Calculated properties

GFN1-xTB (tight binding) predicts that orthorhombic tantalum tungsten selenide TaW3Se8 (space group Pmm2) has a DOS within ~0.4 eV of EF of 0.436 states/eV per atom.
SG4 predicts that tetragonal intermetallic Ta8Nb2VMo (space group I4/mmm) has a DOS within ~0.4 eV of EF of 1.300 states/eV per atom.
PBEsol gives CoPt4Ni3Si4 (space group Pm) (-3% biaxial strain in the (001) plane) a DOS within ~0.4 eV of EF of 0.283 states/eV per atom, a total energy per atom referenced to zero strain of 21.16 meV/atom and an average in-plane stress (tensile positive) of -8.852 GPa.
rev-vdW-DF2 gives pyrochlore lead metastannate a DOS within ~0.4 eV of EF of 0.756 states/eV per atom.
r2SCAN+D3(BJ) gives hexagonal W3NbSe6Te2 (space group P-6m2) (-0.8% axial strain in the [1-100] direction) a DOS within ~0.4 eV of EF of 0.251 states/eV per atom, a total energy per atom referenced to zero strain of 0.000 meV/atom and an axial stress under uniaxial loading (tensile positive) of -0.476 GPa.
r2SCAN gives monoclinic intermetallic ZrTaCoNi3 (space group Cm) (Cm-type order, 33% pairs of dissimilar atoms) a DOS within ~0.4 eV of EF of 1.008 states/eV per atom and a total energy with respect to the R3m-ordered phase of -4.355 meV/atom.
PBEsol gives orthorhombic intermetallic Zr4In2AlGa (space group Cmmm) (-2% isotropic strain within the (001) plane) (remark: doubtful: the average over energy may be far from the value at the Fermi level itself, and can even change the other way) a DOS within ~0.4 eV of EF of 0.664 states/eV per atom.
r2SCAN+D3(BJ) predicts that triclinic C6H12AgN2O8 (space group P-1) (under 4 GPa pressure) (remark: doubtful: the average over energy may be far from the value at the Fermi level itself, and can even change the other way) has a DOS within ~0.4 eV of EF of 0.096 states/eV per atom.
LDA predicts that C20H12N4NiS8 (space group P-1) (at 3 GPa) has a DOS within ~0.4 eV of EF of 0.105 states/eV per atom and a largest local spin magnetic moment μ_spin of 0.000 μB.
AM05 predicts that tetragonal tantalum germanide Ta3Ge (space group I-4) has a DOS within ~0.4 eV of EF of 0.659 states/eV per atom.
LAK gives monoclinic Zr5HfC3N3 (space group Cm) (-2.4% isotropic strain within the (001) plane) a DOS within ~0.4 eV of EF of 0.262 states/eV per atom.
r2SCAN+D3(BJ) gives PtV2Se6 (space group C2/m) (spins ferromagnetic) a DOS within ~0.4 eV of EF of 0.402 states/eV per atom, a spin polarisation of the electronic states near the Fermi level of 56.88 % and a largest local spin magnetic moment μ_spin of 1.398 μB.
r2SCAN gives rhombohedral intermetallic W4Cr9 (space group R-3m) ((0001)-plane biaxial strain: -2.4%, cell clamped out of plane) a DOS within ~0.4 eV of EF of 0.986 states/eV per atom and an average in-plane stress (tensile positive) of -18.51 GPa.
LDA gives orthorhombic intermetallic HfTa2Rh3Zn6 (space group Cmm2) a DOS within ~0.4 eV of EF of 0.506 states/eV per atom.
r2SCAN gives tetragonal cerium iridium cobalt silicide CeIrCoSi2 (space group I-4m2) a DOS within ~0.4 eV of EF of 1.092 states/eV per atom.
MGGAC predicts that orthorhombic W3Ti5CN3 (space group Imm2) (under 8 GPa pressure) has a DOS within ~0.4 eV of EF of 0.562 states/eV per atom.
PBEsol gives orthorhombic intermetallic Cu5In2 (space group Cccm) (at the lattice parameters of Ag5In2) (remark: doubtful: a control may not isolate what it is meant to, or may not be quite as described) a DOS within ~0.4 eV of EF of 0.364 states/eV per atom.
PBEsol predicts that hexagonal titanium vanadium aluminum carbide TiV2AlC2 (space group P6_3/mmc) has a DOS within ~0.4 eV of EF of 0.442 states/eV per atom, a GH of 144.5 GPa, a Young's modulus (Voigt–Reuss–Hill average) of 349.2 GPa, an elastic constant C11 of 378.4 GPa, an elastic constant C12 of 103.1 GPa and an elastic constant C13 of 119.5 GPa.
HSE06 gives Sr3FeBi2O9 (space group P-3m1) a DOS within ~0.4 eV of EF of 0.058 states/eV per atom, a spin polarisation of the electronic states near the Fermi level of -38.40 % and a largest local spin magnetic moment μ_spin of 4.095 μB.
r2SCAN gives monoclinic intermetallic Mo4Ru6CoNi (space group Cm) (-0.75% axial strain in the [001] direction) a DOS within ~0.4 eV of EF of 0.986 states/eV per atom, a total energy per atom referenced to zero strain of 0.761 meV/atom and an axial stress under uniaxial loading (tensile positive) of -2.289 GPa.
SCAN+rVV10 gives AgCd2AlSe4 (space group Pmm2) a DOS within ~0.4 eV of EF of 0.049 states/eV per atom.
r2SCAN gives Ti2Cr2CN3 (space group Cmm2) (+1.5% uniaxial strain along [001], other dimensions held) a DOS within ~0.4 eV of EF of 0.307 states/eV per atom, a largest local spin magnetic moment μ_spin of 2.598 μB, a total energy per atom referenced to zero strain of 3.325 meV/atom and an axial stress under uniaxial loading (tensile positive) of 7.726 GPa.
r2SCAN gives HfTi3Se8 (space group C2/m) (at 2 GPa) a DOS within ~0.4 eV of EF of 0.208 states/eV per atom.
PBEsol predicts that hexagonal intermetallic Mg2Ga (space group P-62c) (under 2 GPa pressure) has a DOS within ~0.4 eV of EF of 0.341 states/eV per atom.
mTASK gives tetragonal Ba7Sb3N2 (space group I4/mmm) a DOS within ~0.4 eV of EF of 0.560 states/eV per atom.
PBEsol gives rhombohedral intermetallic CoAgAu5 (space group R3m) ((11-20)-layered antiferromagnetic order) a DOS within ~0.4 eV of EF of 0.696 states/eV per atom, a largest local spin magnetic moment μ_spin of 1.690 μB and a total energy with respect to the ferromagnetically initialised solution of 166.5 meV per Co atom.
v2-sregTM gives tetragonal intermetallic Mn3Co4Ga (space group I4/mmm) a DOS within ~0.4 eV of EF of 0.692 states/eV per atom, a spin polarisation of the electronic states near the Fermi level of 56.85 % and a largest local spin magnetic moment μ_spin of 2.810 μB.
vdW-DF2 gives orthorhombic Ni2Ta2GeSi (space group Pmc2_1) a DOS within ~0.4 eV of EF of 0.617 states/eV per atom.
r2SCAN+D3(BJ) predicts that trigonal niobium molybdenum selenide NbMoSe4 (space group P-3m1) (-0.75% axial strain in the [11-20] direction) has a DOS within ~0.4 eV of EF of 0.379 states/eV per atom, a total energy per atom referenced to zero strain of 0.654 meV/atom and an axial stress under uniaxial loading (tensile positive) of -1.171 GPa.
v2-sregTM gives UAg2Si2 (space group I4/mmm) a DOS within ~0.4 eV of EF of 0.980 states/eV per atom and a largest local spin magnetic moment μ_spin of 2.391 μB.
PBEsol gives orthorhombic niobium vanadium titanium oxide NbVTi2O8 (space group C222) a DOS within ~0.4 eV of EF of 0.385 states/eV per atom, a spin polarisation of the electronic states near the Fermi level of 75.89 % and a largest local spin magnetic moment μ_spin of 1.495 μB.
rev-vdW-DF2 gives monoclinic niobium telluride Nb2Te9 (space group C2/c) (at the lattice parameters of V2Te9) a DOS within ~0.4 eV of EF of 0.390 states/eV per atom.